DFT results

According to AM05, tetragonal Ga2CaSiN4 [I-42m] (at a pressure of 12 GPa) has a mean electronic dielectric constant ε_∞ of 5.799, a zero-frequency electronic refractive index (directional average) of 2.408 and a birefringence Δn (n_e − n_o) of -0.074.